MgLaCu2Al (space group I-4m2, No. 119); TM; near-Fermi-level density of states (DOS, window half-width ≈ 0.2 eV) 0.814 states/eV per atom
MoCoNi2 (space group I4/mmm), (100) surface, 3.5 Å film; DFT (r2SCAN); near-Fermi-level density of states (DOS, window half-width ≈ 0.2 eV) 1.379 states/eV per atom
HfPdAgIn (space group F-43m, No. 216); DFT-LDA; near-Fermi-level density of states (DOS, window half-width ≈ 0.2 eV) 0.396 states/eV per atom; ⟨vF⟩ 5.395 10⁵ m/s
LaY2In (space group I-4m2), (100) surface, 4.8 Å film; DFT (PBEsol); near-Fermi-level density of states (DOS, window half-width ≈ 0.2 eV) 1.800 states/eV per atom